Computed values

Task: estimate the r²SCAN with HSE06 band edges result for interstitial O in Ca2Ge3O8 [C2/m].
Answer: FWHM at room temperature of the luminescence from hole capture by a centre of charge -2 0.71 eV

Q: What does r²SCAN give for Zn3Mn3O8 [C2/m]?
A: The cell volume per atom is 10.5 Å3/atom.

Q: What does r²SCAN give for the (20-1) surface of Sr2Cu2ZrSe5 [#12] (outermost layer a half-occupied layer of ZrSe2, subsurface Cu)?
A: The tensile surface stress τ averaged over in-plane directions is -0.5 N/m.

Task: estimate the HSE result for a Ba atom occupying a Hf lattice site neighboring a N atom occupying an O lattice site in monoclinic HfO2 [#14] (remark: Ba_Hf–N_O(0) has rearranged away from the named sites; the host may rearrange around Ba_Hf–N_O(0)).
Answer: metastable ε(+1/0) − Ev 1.99 eV, metastable Ec − ε(+1/0) 3.70 eV, metastable ε(0/-1) − Ev 1.94 eV and metastable Ec − ε(0/-1) 3.75 eV

Q: What does HSE give for a Be atom occupying a B lattice site neighboring the B vacancy in c-BN (remark: Be_B–v_B can rearrange into a lower defect)?
A: The ε(0/-1) − Ev is 0.98 eV, the Ec − ε(0/-1) is 4.81 eV, the ε(-1/-2) − Ev is 2.73 eV and the Ec − ε(-1/-2) is 3.07 eV.

Q: What does r²SCAN with HSE06 band edges give for the O vacancy in Sr3GeO5 [#130] (Wyck. 4c, x/a = 0.25, y/b = 0.25, z/c = 0.29) (remark: further charges may be stable)?
A: The unpaired-spin count for q = +2 is 0.00, the unpaired-spin count for q = +1 is 1 and the unpaired-spin count for q = 0 is 0.00.

Q: What does r²SCAN+rVV10 with HSE06 band edges give for the Te vacancy in Ag2HgSnTe2Se2 [#5] (in the growth regime where the defect forms most readily) (remark: further charges may be stable)?
A: The E_form (EF at midgap) is 1.33 eV.

Q: What does HSE give for a Mg atom occupying a Zn lattice site neighboring a H interstitial defect in InGaZnO4 [#10] (ordered arrangement of the alloy atoms)?
A: The spin magnetic moment in the +1 charge state is 0 Bohr magnetons.

Task: estimate the r²SCAN+rVV10 result for ZnSb2O3Cl2 [#62].
Answer: exfoliation energy per unit area 43.7 meV/Å², per-atom exfoliation energy 98 meV atom⁻¹ and monolayer ionization potential 8.23 eV

Q: What does r²SCAN with HSE06 band edges give for Sb on Ta's site in B-Ta2O5 [C2/c] (remark: Its formation energy is below zero at every Fermi level, so either the crystal takes up this defect in bulk, or a competing phase that would limit it isn't listed)?
A: The ZPL (h⁺ capture at q = -2) is 3.42 eV, the Franck–Condon shift for hole capture at charge -2 is 1.01 eV, the mean phonon energy of the q → q + 1 hole-capture transition with q = -2 is 72 meV, the lower limit of the Huang-Rhys parameter for hole capture at q = -2 is 13.9, the classical nonradiative hole-trapping barrier (defect charge -2 before capture) is 1.45 eV and the luminescence peak if a centre of charge -2 captures a hole radiatively is 2.41 eV.

Task: estimate the HSE result for a N atom occupying an O lattice site neighboring a Sn atom occupying a Si lattice site in low quartz (SiO2).
Answer: pairing energy (energy cost of separating the pair) for (N(O)-Sn(Si)) (q = 0) formed from N(O) (q = 0) + Sn(Si) (q = 0) 0.31 eV

Task: estimate the r²SCAN with HSE06 band edges result for a H interstitial defect in SrBi6O4(PO4)4 [#2] (in the growth regime where the defect forms most readily).
Answer: defect formation energy ΔHD,q (q = +1, EF = EV) -1.71 eV and defect formation energy ΔHD,q (q = -1, EF = EV) 5.51 eV

Q: What does r²SCAN give for an Al atom occupying a Si lattice site neighboring a N atom occupying an O lattice site in zircon-type HfSiO4?
A: The ε(-1/-2) − Ev is 2.54 eV.

Q: What does r²SCAN with HSE06 band edges give for a Mg atom occupying a Ga lattice site in GaNbO4 [#12]?
A: The free-to-bound emission linewidth at room temperature (electron capture in charge state 0) is 0.74 eV.

Q: What does r²SCAN with HSE06 band edges give for a C atom occupying an O lattice site in yavapaiite-type BaGe(PO4)2 (8j site at (0.02, 0.25, 0.32), most favorable growth conditions for the defect) (remark: further charges may be stable)?
A: The E_form (EF at midgap) is 4.64 eV.

Task: estimate the r²SCAN result for the (100) surface of RbBF4 [#62] (outermost layer Rb, subsurface F).
Answer: outward relaxation of surface Rb atoms relative to the slab center -0.25 Å

Q: What does HSE give for a Ge atom occupying a La lattice site neighboring a H interstitial defect in A-La2O3?
A: The pairing energy (energy cost of separating the pair) for Fermi level at the host's own trapped hole's level is 0.70 eV and the pairing energy (energy cost of separating the pair) for EF = Ev + Eg/2 is 0.70 eV.

Task: estimate the r²SCAN+rVV10 result for SiSe [#5].
Answer: cell volume per atom 26.2 Å3/atom

Task: estimate the r²SCAN result for a neutral Y vacancy in M'-YTaO4 [P2/c] (Y-rich).
Answer: formation energy before relaxation 17.14 eV and change in net magnetic moment 1 Bohr magnetons

Q: What does HSE give for Ca on Ga's site next to Zn on Ga's site in β-Ga2O3 [C2/m] (remark: the host may rearrange around Ca_Ga–Zn_Ga(+1))?
A: The pairing energy (energy cost of separating the pair) for (Ca(Ga)-Zn(Ga)) (q = +1) formed from Ca(Ga) (q = 0) + Zn(Ga) (q = +1) is 0.24 eV.

Q: What does r²SCAN give for a B atom occupying an Al lattice site neighboring the N vacancy in wurtzite AlN (remark: B_Al–v_N(-3) can rearrange into a lower defect; B_Al–v_N can rearrange into a lower defect)?
A: The metastable ε(-2/-3) − Ev is 4.85 eV.

Q: What does r²SCAN+U give for jacobsite (MnFe2O4)?
A: The energy above the hull (EAH) is 0.0 meV atom⁻¹ and the theoretical density is 4.93 g/cm3.
In experiments on MnFe2O4 (Fd-3m), the density is 5 g/cm³ (spinel, 293 K).

Q: What does r²SCAN give for the (021) surface of KVP2S7 [#5] (outermost layer S, subsurface S and V, from the bulk band edges)?
A: The CBM depth below vacuum is 5.00 eV.

Q: What does HSE give for the Br vacancy in C6H7BrO3 [#19]?
A: The ε(+1/0) − Ev is 0.78 eV, the Ec − ε(+1/0) is 4.59 eV, the ε(0/-1) − Ev is 4.05 eV and the Ec − ε(0/-1) is 1.32 eV.